When MgCd2WO6 (#146) (+4.5% shear strain between [0001] and [11-20]) is calculated with r2SCAN meta-GGA (remark: without LO-TO splitting), the maximum zone-center phonon frequency (no LO-TO splitting) is 821 cm^-1. We ran optB86b-vdW on Sc3AlN (#65) and found that its average DOS within approximately ±0.2 eV of the Fermi level is 0.561 states/eV per atom. We ran r²SCAN0 on MgCu2SiS4 (Pmn21) (+0.5% biaxial strain in the (001) plane) and found that its calculated Eg (direct) is 4.052 eV. In experiments on unstrained MgCu2SiS4 (orthorhombic, Pmn21), the band gap is 3.2 eV. When ordered Cd0.5Zn0.5Se0.5Te0.5 (#156) is calculated with PET-OMat-S (machine-learned potential) (remark: without LO-TO splitting), the maximum zone-center phonon frequency (no LO-TO splitting) is 207 cm^-1. We ran SevenNet-l3i5 (machine-learned potential) on Na2CuAs (#63) (+1% uniaxial strain along [001]) (remark: without LO-TO splitting) and found that its maximum zone-center phonon frequency (no LO-TO splitting) is 262 cm^-1. When Al2STe2 (#109) is calculated with r2SCAN meta-GGA, the effective mass of electrons is 0.45 m_0. When magnesium boron nitride (#123) (started as P4/mmm) is calculated with rSCAN, the calculated bandgap is 0.66 eV. When Ga4NP2Sb (P3m1) (+1% uniaxial strain along [1-100]) is calculated with TM, the average DOS within approximately ±0.2 eV of the Fermi level is 0.111 states/eV per atom. When Cd2Zr2Zn (#139) is calculated with r²SCAN+rVV10 (remark: doubtful: it includes the strain energy of another functional's geometry), the heat of formation is -0.21 eV/atom. We ran PET-OMAD-S+D3(BJ) (machine-learned potential) on Zr2N2Se (#194) (-0.5% biaxial strain in the (0001) plane) and found that its E(ε) − E(0) is 0.821 meV atom⁻¹ and its average in-plane normal stress (+ tensile, − compressive) is -1.843 GPa. We ran r2SCAN meta-GGA on CsHBrI (#6) and found that its heat of formation is -1.14 eV/atom. We ran HISS on MgCuZn3O5 (#44) (remark: doubtful) and found that its calculated bandgap is 2.52 eV. We ran GGA-PBEsol on HfTaNb (#74) (on the lattice of HfTaW) (remark: doubtful) and found that its intrinsic resistivity at 300 K is 74.9 micro-ohm cm. When Pb3HgSTe3 (#160) is calculated with PBE0, the average volume per atom is 30.8 Å³ per atom. When GaAl2P2As (#156) (+2% uniaxial strain along [11-20]) is calculated with ωB97X, the calculated Eg (direct) is 6.881 eV. When La2CdAl7 (P4mm) is calculated with HSE06 hybrid DFT, the calculated bandgap is 0.00 eV. We ran PBEsol+SOC on MoVTe4 (#187) (-4.5% uniaxial strain along [1-100]) and found that its total magnetic moment per atom is 0.16 Bohr magnetons per atom. We ran SCAN+rVV10 on ZrSn2S2Se4 (P3m1) and found that its effective mass of electrons is 0.47 m_0. We ran optPBE-vdW on CaPtZn2 (P4/mmm) and found that its ab-plane ρ × λ is 11.27 10⁻¹⁶ Ω m², its ρλ along the c-axis is 10.34 10⁻¹⁶ Ω m², its νH is 0.340, its polycrystalline P-wave velocity is 3.485 km s⁻¹, its transverse wave speed cT in a polycrystalline solid is 1.714 km s⁻¹ and its Debye temperature from elastic constants is 215.4 K. When ordered Zn0.5Cd0.5O (#123) (+3.6% uniaxial strain along [001], other dimensions held) is calculated with HSE06 hybrid DFT, the E(ε) − E(0) is 9.323 meV atom⁻¹ and the σ (uniaxial, tension positive) is 6.648 GPa. We ran HSE06 hybrid DFT on ordered BaGaAlSe3.5S0.5 (#8) (remark: doubtful: it includes the strain energy of another functional's geometry) and found that its ΔE_mix vs. P4/nbm BaGaAlS4 and P4/nbm BaGaAlSe4 is 2.308 meV atom⁻¹. We ran HSE06 hybrid DFT on Ti2RhPtSi2 (#187) and found that its B0 is 204 GPa. When FeNi3Al4 (#123) (+2.4% biaxial strain in the (100) plane) is calculated with PET-OMAD-S (machine-learned potential), the E(ε) − E(0) is 6.560 meV atom⁻¹ and the average in-plane normal stress (+ tensile, − compressive) is 3.784 GPa. We ran rev-vdW-DF2 on La2Pd2GeAs (#187) (at 4 GPa) and found that its average volume per atom is 22.1 Å³ per atom.